First-principles data

stibnite Sb2S3 (Pnma), chromium-on-antimony substitution, on the 4c site with 5 S neighbours at a mean 2.70 Å by HSE06 -> nearest-neighbor Cr-S distance (charge state 0) 2.27 Å, off-center displacement of Cr (charge state 0) 0.40 Å, nearest-neighbor Cr-S distance (charge state -1) 2.49 Å, off-center displacement of Cr (charge state -1) 0.29 Å, nearest-neighbor Cr-S distance (charge state -2) 2.36 Å, off-center displacement of Cr (charge state -2) 0.35 Å